DFT results

r2SCAN+rVV10 run on cubic La6 Sc1 Se8 (Fm-3m) finished: occupied Se 4p band center relative to the Fermi level = -4.22 eV